Calculated properties

| Crystal | Case | Functional | Remark | Fermi level below the valence band edge (undoped host with as many holes in rigid bands) [eV] | Density of states at the Fermi level (undoped host with as many holes in rigid bands) [per eV per cm³] |
|---|---|---|---|---|---|
| 2H-WSe2 (P63/mmc) with V on 2% of the W sites (3.2×10²⁰ cm⁻³) | bulk layered crystal, periodic array of neutral dopants, at the undoped r2SCAN+rVV10 lattice, no spin-orbit coupling | TASK on r2SCAN+rVV10 geometries | not checked against measurements | 0.210 | 2.4e+21 |